Computed values

compound  system  method  remark  result
amorphous Ga₂O₃  Ga atom (bonded to 4 O; 3.85 Å from the defect) at an O vacancy (charge +2; the missing O was bonded to 3 Ga; nearest metals Ga at 2.1 Å, Ga at 2.2 Å, Ga at 3.0 Å, Ga at 3.1 Å and Ga at 3.3 Å)  LAK on r2SCAN geometries  such values missed their lab check; a learned potential made the glass  gallium-71 quadrupolar coupling C_Q -21.3 MHz
amorphous In-Ga oxide (In:Ga = 1:5)  Ga atom (bonded to 5 O at 1.85 to 1.99 Å), defect-free, quenched sample 6  HSE06 on r2SCAN geometries  such values missed their lab check; a learned potential made the glass  gallium-71 quadrupolar coupling C_Q 9.5 MHz
non-crystalline In-Ga oxide of metal composition In:Ga = 2:1  Ga atom (bonded to 5 O; 3.57 Å from the defect) at an O vacancy (charge +2; the missing O was bonded to 3 In; nearest metals In at 2.3 Å, In at 2.6 Å, Ga at 2.9 Å, In at 3.3 Å and Ga at 3.4 Å)  LAK on r2SCAN geometries  such values missed their lab check; a learned potential made the glass  gallium-71 quadrupolar coupling C_Q 14.9 MHz
InGaZnO₄ (amorphous, low density, 5.24 g/cm³)  Ga atom (with a share of the trapped electrons; neighbours O at 1.90, 1.91 and 1.96 Å; nearest metal Zn at 2.47 Å; 1.47 Å from the defect) at an O vacancy holding one H (charge -1; as H on metal; the missing O was bonded to 1 In, 1 Ga and 1 Zn; nearest metals Ga at 1.5 Å, Zn at 1.7 Å, In at 2.3 Å, Zn at 3.0 Å and Zn at 3.3 Å)  r2SCAN meta-GGA  such values missed their lab check; a learned potential made the glass; it may ionize in a larger cell; metals trap two of the electrons, and in HSE06 such forms are almost never as stable as charge +1; the sign means little, as η is near 1  gallium-71 quadrupolar coupling C_Q 26.3 MHz; ηQ 0.93